crystal, symmetry, system, functional, remark, result
Cd5HgSeTe5, No. 156, "neutral Te interstitial, 36-atom cell, from the pure elements", MACE-MPA-0 (machine-learned potential), -, energy of formation 1.02 eV
AlGaPSb, No. 156, "neutral Ga-on-P antisite defect (site 1 of 3), 48-atom cell, from the pure elements", PBEsol, -, energy of formation 1.91 eV
BeZnMg6S8, Amm2, -, PBEsol, -, CBM effective mass 0.25 m₀
MgTa2Pd9, P4/mmm, "neutral N interstitial, 24-atom cell, from the pure elements", MS-PBEl, doubtful: it includes the strain energy of another functional's geometry, energy of formation 1.55 eV
BrIO2Y2, No. 99, -, r²SCAN+D3(BJ)-ATM, -, formation energy per atom -3.26 eV/atom
Ba3O9Ti2Zr, No. 164, "neutral F at an interstitial site, 30-atom cell", PBEsol, -, cell spin magnetic moment 1 μB; highest spin magnetic moment among all atomic sites 0.234 μB
Cu4MnTe4, No. 121, "I-for-Te substitution, 1 in 16", PBEsol, -, "length of lattice vector a 5.851 Å; length of lattice vector c 11.85 Å; ⟨d_NN⟩ (dopant site, 5-fold coordination) 2.688 Å; relative change in mean atomic volume 0.790 %"
Y5InSe4, I4/m, -, r²SCAN+D3(BJ)-ATM, -, formation energy per atom -1.79 eV/atom
CuPt2S4, No. 10, -, LDA, -, calculated energy gap between occupied and unoccupied states 0.081 eV
NiPd2Sc3Sn3, No. 189, -, r2SCAN, -, length of lattice vector a 7.380 Å; length of lattice vector c 3.569 Å
Sc8Ir2Cu3AuIn2, Pm, -, HSE06, -, mean atomic volume 18.7 A^3/atom
Al3V2, No. 83, -, optB86b-vdW, doubtful: it includes the strain energy of another functional's geometry, formation energy per atom -0.21 eV/atom
Br5Cs2FRe, No. 107, -, r2SCAN, not the ground state, highest spin magnetic moment among all atomic sites 1.618 μB
NiSe2, -, "Br-for-Se substitution in a sheet, 5.56% Br", PBEsol, -, IP 5.14 eV
CaO4Te, No. 13, "Sb-for-Ca substitution, 1 in 8", HSE06, -, calculated largest energy gap near the Fermi level 2.510 eV; calculated energy gap between occupied and unoccupied states 0.000 eV
Cu2La4O, No. 139, "(100) slab, 7.4 Å film", BLYP, doubtful: it includes the strain energy of another functional's geometry, surface formation energy 0.78 J/m²